Calculated properties

Crystal	Symmetry	System	Functional	Remark	Result
La₄RhPd(101) slab	#124	4.7 Å film	WC	-	DOS near EF (about ±0.2 eV) 1.125 states/eV per atom
Ba₃SiCl₂(100) slab	#71	9.4 Å film	HSEsol	-	computed smallest valence-to-conduction band gap at the same k-point 0.310 eV
CaAu₂Si₂(100) slab	#139	10.8 Å film	HSE12+SOC	-	WF 4.4 eV
Zr4NiGa	I422	neutral Ni-on-Zr antisite, 24-atom cell	DFT-PBEsol	-	DOS near EF (about ±0.4 eV) 1.086 states/eV per atom
PbFe₂HfO₆	#38	H_O (next to 1 Fe and 1 Hf), 5.56% H	DFT (r2SCAN)	not the ground state	total spin moment ms of the cell 29 μB; largest on-site spin moment 3.827 μB
Sc₄GeTeSe₂	#10	neutral v_Sc (next to 2 Ge, 3 Se and 1 Te), 32-atom cell	DFT (r2SCAN)	-	average outward movement of the atoms coordinating the defect site 0.009 Å; displacement d_max of the most displaced host atom 0.148 Å
Ta₄N₅	-	thin film exposing the (100) face, about 14 Å thick, with C for the outermost N	DFT-PBEsol	-	DOS near EF (about ±0.2 eV) 0.298 states/eV per atom
Co₄P₄Te₃Se	#7	-	DFT (r2SCAN)	-	volume 16 Å³/atom
Au₂In₆Sn	#164	neutral v_Au, 36-atom cell	BEEF-vdW	-	DOS near EF (about ±0.4 eV) 0.377 states/eV per atom
Hf₂Zr₃N₄(101̄0) slab	#164	5.6 Å film	r2SCAN+SOC	-	WF 3.7 eV
Y2Pt2In3	C2/m	(001) surface, 13.6 Å film	MVS	-	WF 4.1 eV
Fe₂Co₄Si₃Ge	#25	-	DFT (r2SCAN)	-	DOS near EF (about ±0.4 eV) 0.607 states/eV per atom; spin polarisation of the electronic states near the Fermi level -23.13 %; largest on-site spin moment 2.551 μB
V₁₅Al	#221	neutral Bᵢ, 32-atom cell	DFT (r2SCAN)	-	displacement d_max of the most displaced host atom 0.510 Å
YRu₆As₄	#187	-	vdW-DF3-opt1	-	DOS near EF (about ±0.4 eV) 0.563 states/eV per atom
OsGe	#198	-	SevenNet-0 (machine-learned potential)	-	E_f 0.0 eV atom⁻¹
MgMnSi(100) slab	#129	9.5 Å film	hybrid DFT (HSE06)	doubtful: the result may owe much to the strain of another method's geometry	largest on-site spin moment 3.707 μB
ordered Sc₃Hf₀.₅Zr₀.₅	#25	-	WC	-	DOS near EF (about ±0.4 eV) 1.547 states/eV per atom
Ti8In2C3N3	P-3m1	-	DFT-PBEsol	-	stiffness matrix element C33 334.1 GPa; stiffness matrix element C44 130.7 GPa; isotropic Poisson ratio (VRH) 0.209
CoSn₂	#140	As_Co, 1 in 8	DFT (r2SCAN)	-	a-axis lattice constant 6.370 Å; cell length c 5.578 Å; average distance from the impurity site to the 10 nearest atoms 2.878 Å; volume change per atom 4.717 %
Ca₂Pt₃Cu	#166	neutral Pt_Ca, 24-atom cell	HSEsol	-	DOS near EF (about ±0.4 eV) 0.311 states/eV per atom
PdNb₂S₆	#12	Cl_S (site 1 of 3), 1 in 18	DFT (LDA)	doubtful: it includes the strain energy of another functional's geometry	substitutional energy -0.3 eV
CoNi₄Ag₃	#65	-	EAM (force field)	-	Debye characteristic temperature from elastic data 270.6 K
Li₂MgIn(110) slab	#225	14.1 Å film	r2SCAN+SOC	-	DOS near EF (about ±0.2 eV) 0.383 states/eV per atom
L12 Fe₃Ni	-	-	DFT-PBEsol	-	net spin moment 1.5 μB per atom